DFT results

Compound & Space group & System & Method & Remark & Lattice strain Δd/d$_{0}$ of the (0001) planes [%] \\
\hline
ScBiFe$_{2}$O$_{6}$ & No. 146 & biaxial ε$_{∥}$ = -3%, (0001) plane & LDA & - & 3.942 \\
NbWS4 & P-6m2 & -1% biaxial strain in the (0001) plane & PBE+D3(BJ) & - & 0.191 \\
HfZrSnS$_{6}$ & No. 156 & biaxial ε$_{∥}$ = -1%, (0001) plane & PBE+D3(BJ) & - & 0.492 \\
ZnSiAsSb & No. 160 & biaxial ε$_{∥}$ = -0.5%, (0001) plane & PBE & - & 0.302 \\
VNbCN & No. 160 & biaxial ε$_{∥}$ = -2.4%, (0001) plane & r2SCAN & - & 1.720 \\
ScGe$_{2}$SbTe$_{5}$ & No. 156 & biaxial ε$_{∥}$ = +2%, (0001) plane & rev-vdW-DF2 & - & -1.628 \\
YLuSe2F2 & R-3m & -0.8% biaxial strain in the (0001) plane & PBE & - & 0.371 \\
Hf$_{3}$W$_{3}$Zr$_{2}$C$_{4}$ & No. 156 & biaxial ε$_{∥}$ = +2.4%, (0001) plane & PBEsol & - & -1.539 \\
PbGe$_{2}$C & No. 156 & biaxial ε$_{∥}$ = -3%, (0001) plane & rev-vdW-DF2 & - & 1.526 \\
Fe$_{2}$CoMn & No. 160 & biaxial ε$_{∥}$ = -1.5%, (0001) plane & PBE & doubtful & -0.520 \\
Pb$_{2}$SbBr & No. 156 & biaxial ε$_{∥}$ = -0.75%, (0001) plane & r2SCAN & - & 1.002 \\
W$_{2}$Mo$_{2}$SeTe$_{7}$ & No. 156 & biaxial ε$_{∥}$ = -2%, (0001) plane & rev-vdW-DF2 & - & 1.013 \\
GeBiSb$_{3}$Te$_{7}$ & No. 156 & biaxial ε$_{∥}$ = +0.75%, (0001) plane & r2SCAN+rVV10 & - & -0.854 \\
CdCu3SnSiO8 & R3m & -1% biaxial strain in the (0001) plane & PBEsol & - & 1.330 \\
β-Nb2N & P-31m & -1.2% biaxial strain in the (0001) plane & LDA & - & 1.100 \\
W$_{3}$MoS$_{8}$ & No. 187 & biaxial ε$_{∥}$ = -1.2%, (0001) plane & PBE+D3(BJ) & - & 0.407 \\
δ-WN & - & biaxial ε$_{∥}$ = +1.5%, (0001) plane & PBEsol & - & -1.130 \\
La$_{3}$AgSiS$_{7}$ & No. 173 & biaxial ε$_{∥}$ = -1%, (0001) plane & PBE & - & 0.861 \\
InGaSe$_{2}$ & No. 160 & biaxial ε$_{∥}$ = +1%, (0001) plane & PBE+D3(BJ) & - & -0.693 \\
ScGe$_{2}$BiSe$_{5}$ & No. 156 & biaxial ε$_{∥}$ = -1%, (0001) plane & rev-vdW-DF2 & - & 0.917 \\
Ga4AlPAs4 & R3m & -1% biaxial strain in the (0001) plane & PBEsol & - & 0.486 \\
Mg$_{8}$S$_{4}$Se$_{3}$Te & No. 156 & biaxial ε$_{∥}$ = +2.25%, (0001) plane & PBE & - & -1.722 \\
Zr6CN3 & R3 & -4.5% biaxial strain in the (0001) plane & r2SCAN & - & 3.239 \\
Ga2AlP3 & P3m1 & +2% biaxial strain in the (0001) plane & PBEsol & - & -0.934 \\